gas-phase silylation MoH2Cp2 + SiH4 → MoH2(SiH3)Cp + CpH by ωB97M-V//ωB97X-D3(BJ) (remark: not checked against measurements; the saddle lies below the separated products) => activation enthalpy at 298 K (from separated reactants, triplet path) 230.0 kJ/mol
the reaction RuO* → Ru* + O* on Al-terminated RuAl(100) by rev-vdW-DF2 (remark: the program warned about an electronic state) => Ru-O distance in the transition state (breaking bond) 2.67 Å, magnitude of the transition state's imaginary frequency (rigid slab) 134 cm-1, net Bader charge on the adsorbate in the transition state -3.16 e, zero-point correction to the forward barrier -0.03 eV
amorphous HfO2 between TiN(001) electrodes, N atom (bonded to 6 Ti at 2.11 to 2.13 Å; 4.2 Å into the electrode from the electrode's outer plane) in a stack by DFT (r2SCAN) (remark: one small model of the interface; the stack has a lower, rebuilt form) => Bader charge of N (ground state) -1.82 e
gas-phase dissociative ionization e⁻ + InMe2(NC4H8) → InMe(NC4H8) + CH3⁺ + 2 e⁻, ligand: pyrrolidino by r2SCAN-D4//ωB97X-D3(BJ) (remark: not checked against measurements) => thermochemical threshold energy at 0 K 12.59 eV
InGaZnO4 in the amorphous phase, Ga atom (bonded to 5 O; 3.93 Å from the defect) at an O vacancy holding one H (charge +1; as H on metal; the missing O was bonded to 2 In and 2 Zn; nearest metals In at 2.0 Å, Zn at 2.2 Å, Zn at 2.2 Å, In at 2.6 Å and Zn at 3.2 Å) by HSE06 on r2SCAN geometries (remark: such values missed their lab check; a learned potential made the glass) => quadrupole coupling C_Q of ⁷¹Ga 16.8 MHz
amorphous In-Zn-O with In:Zn = 1:3, O atom (bonded to 2 In and 2 Zn; 3.42 Å from the defect) at interstitial H (charge +1; as a hydroxyl; nearest metals Zn at 2.3 Å, In at 2.7 Å, Zn at 2.7 Å, Zn at 2.8 Å and In at 2.8 Å) by DFT (r2SCAN) (remark: such values missed their lab check; a learned potential made the glass) => quadrupole coupling C_Q of ¹⁷O -2.38 MHz, field-gradient asymmetry η 0.74
interstitial O in amorphous In-Zn oxide (In:Zn = 1:1), at a site where it rests at charge 0 as a peroxide ion, with O bonded to Zn at 1.94 Å, In at 2.22 Å, Zn at 2.38 Å, and O bonded to Zn at 1.95 Å, In at 2.28 Å, Zn at 2.47 Å by HISS (remark: a learned potential made the glass; not checked against measurements, and a related check on crystals missed; a single hole may be bound too weakly; one site in one model) => effective correlation energy U -1.17 eV
first intermediate in the aqueous cleavage of the Al-O bond of [Al(OH)3-OSi(OH)3]⁻ (a cluster model of a silicate of Al) by H3PO4, 3 further explicit waters, etchant at 1 mol/L, a path on which the metal first binds the new group; at this point: with the bond whole and a new group other than water on the metal by B3LYP-D4/C-PCM => Al-O distance (bond to the leaving group) 1.749 Å
hydroxylated cubic bixbyite In2O3(111) with 3.4 bridging OH groups per nm², reaction O-H* + O-GaMe2* → (O)2GaMe* + CH4 (later ligand exchange; following O-H* + GaMe3 → O-GaMe2* + CH4; the grafted Ga is bonded to one O and one OH of the surface), 1.78 nm² slab cell by transition-state theory on RPBE//r2SCAN+rVV10 (remark: r2SCAN+rVV10 missed its lab check on barriers; a lower path may exist; may be largely strain) => log10 of the rate constant of crossing the barrier in s⁻¹ (100 °C) -4.5, log10 of the rate constant of crossing the barrier in s⁻¹ (200 °C) -0.9, log10 of the rate constant of crossing the barrier in s⁻¹ (300 °C) 1.5, log10 of the rate constant of crossing the barrier in s⁻¹ (400 °C) 3.2
gas-phase ligand exchange Cu(iPr-amd) + SiH2Cl2 → CuCl + SiH2ClN(C(CH3)(NCH(CH3)2))(CH(CH3)2), iPr-amd: N,N'-diisopropylacetamidinate by ωB97M-V//ωB97X-D3(BJ) (remark: not checked against measurements) => reaction enthalpy at 298 K -51.5 kJ/mol, Gibbs energy of reaction at 100 °C and 1 bar -43.0 kJ/mol, Gibbs energy of reaction at 200 °C and 1 bar -40.8 kJ/mol, Gibbs energy of reaction at 300 °C and 1 bar -38.6 kJ/mol, Gibbs energy of reaction at 400 °C and 1 bar -36.4 kJ/mol
4H-SiC (P63mc), F on C's site next to a vacancy of Si, 4H polytype, charge +1, spin 1, on the hexagonal site of Si and the quasi-cubic site of C, about Cs symmetry by hybrid DFT (HSE06) => net spin on all the C atoms 1.90 electrons, net spin on all the F atoms 0.00 electrons, net spin on all the Si atoms 0.10 electrons
zinc-blende AlP (F-43m), O on P's site, charge +1, O relaxed off the site, no free-carrier scattering, 1e20 defects/cm³ by r2SCAN + T-matrix and Boltzmann transport (remark: this method missed its lab check on dopants that give free carriers; the defect's scattering is probably a little low) => lattice thermal conductivity at 300 K (free paths limited by boundaries to 20 nm) 10.4 W/(m K), lattice thermal conductivity at 300 K (free paths limited by boundaries to 100 nm) 20.3 W/(m K), lattice thermal conductivity at 300 K (free paths limited by boundaries to 1000 nm) 34.3 W/(m K)
SiO(a) → O(a) + Si(a) dissociation step on the Ir(211) facet by rev-vdW-DF2 (remark: not checked against measurements) => reaction energy (each species adsorbed separately) 0.00 eV
elementary step SiFI* + * → SiI* + F* on TaSi2(10-12) with Si termination by harmonic transition-state theory on rev-vdW-DF2 (remark: this method missed its lab check on barriers; the surface itself rearranges) => log10 of the forward rate constant in s⁻¹ (200 °C) 9.2, log10 of the forward rate constant in s⁻¹ (300 °C) 9.7, log10 of the forward rate constant in s⁻¹ (400 °C) 10.1, log10 of the backward rate constant in s⁻¹ (300 °C, per site at unit coverages) 6.8
a free-standing (10-10) film of 6 cation layers cut from wurtzite (P63mc) GaN, at +2% biaxial strain, bare by r2SCAN+rVV10 (remark: not checked against measurements) => spacing between cation layers 1 and 2 (counted from the surface, mean of both faces) 2.667 Å, spacing between cation layers 2 and 3 (counted from the surface, mean of both faces) 2.690 Å, spacing between cation layers 3 and 4 (counted from the surface, mean of both faces) 2.712 Å
the gas-phase reaction AlH2(NMe2) → AlH + HNMe2 by PBE0-D3(BJ) (remark: not checked against measurements) => reaction enthalpy at 298 K 214.3 kJ/mol, reaction entropy at 298 K and 1 bar 146 J/(mol K)
h-BN (#194), complex of interstitial hydrogen and a vacancy on the boron sublattice, at the measured lattice, charge 0, spin 1, about C2v symmetry, nucleus: B with 3 N at 1.40 to 1.45 Å, 1.4 Å from the atom with the most spin, mean of 2 alike, the higher in isotropic coupling's size of 2 such by PBEsol on HSE06 geometries => isotropic ¹¹B hyperfine coupling a -5.81 MHz, axial ¹¹B hyperfine coupling b (A∥ = a + 2b) 3.19 MHz, quadrupole coupling eQVzz/h of ¹¹B 3.17 MHz, net spin on the atom (in its Voronoi cell) 0.011 electrons
cubic BAs, interstitial chlorine, ground-state configuration along the migration path by DFT (PBEsol) (remark: not checked against measurements) => relaxation volume (charge +1, Fermi level at the valence band top) 23.1 Å³, relaxation volume (charge +1, Fermi level at the conduction band bottom) 22.0 Å³
CH2C(O)CHCCHCH adsorbed on Rh(111) by r2SCAN+rVV10//rev-vdW-DF2 (remark: the same calculation in rev-vdW-DF2 missed its lab check; the slab's lower magnetic state isn't used) => formation energy (against CH4(g), H2O(g) and H2(g)) 5.93 eV
amorphous SiO2 with 4.1 OH per nm², reaction Mo(CO)6 → Mo(CO)5* + CO at a full inhibitor layer of pivalic acid (bound by tBuCOOH + OH* → C5H9O2* + H2O; 2.8 per nm²), 1.45 nm² cell, gas at 10 Pa by transition-state theory on rev-vdW-DF2//r2SCAN+rVV10 (remark: not checked against measurements; one patch of a glass that a learned potential made; the slab has a lower form; with estimated vibrations) => log10 of the rate constant of the reaction from the adsorbed state in s⁻¹ (250 °C) -9.1
unsupported (011) nanosheet comprising 8 cationic layers of orthorhombic Pca21-HfO2, polar axis c, in-plane lattice relaxed, with areas as cut, with 1 × (OH⁻ added on the positive face and H⁺ added on the negative face) per 37 Å² cell by r2SCAN+rVV10 (remark: not checked against measurements; rough, as the bare film leaves this phase) => energy change from the bare film (per pair of charges put on the faces, taking up H2O, negative if favorable) 0.028 eV
disordered RuO2 layer on Ru(0001), with 3.8 OH per nm² (a model of ruthenium's native oxide), reaction TiCl4 → TiCl3* + Cl*, lateral cell area: 1.57 nm² by RPBE//r2SCAN+rVV10 (remark: not checked against measurements; a structure isn't fully relaxed; its electronic state is in doubt; one patch of a glass that a learned potential made; the reference surface relaxed to a lower form) => reaction energy (from the separated reactants to the adsorbed products, with the surface annealed) 0.38 eV
amorphous Al2O3 surface bearing 7.2 OH groups per nm², bis(tert-butylimido)bis(dimethylamido)molybdenum adsorbed on a full inhibitor layer of aniline (bound by aniline + OH* → C6H6N* + H2O; 4.5 per nm²), less one molecule per cell,, lateral cell area: 1.11 nm² by r2SCAN+rVV10 (remark: not checked against measurements; crowded by its periodic images; one patch of a glass that a learned potential made; the slab has a lower form) => molecular adsorption energy (negative if bound) -0.86 eV
step MoOCl4* + B* → MoOCl3* + BCl* on Mo(110) with a preadsorbed B coverage of 23.2 nm⁻², simulation cell of 1.12 nm² in the surface plane by harmonic transition-state theory on rev-vdW-DF2 (remark: this method missed its lab check on clean surfaces' barriers; the barrier may be too high, as the path starts above the reactants' lowest state; DFT didn't follow the whole path) => log10 of the backward rate constant in s⁻¹ (300 °C, per site at unit coverages) -11.4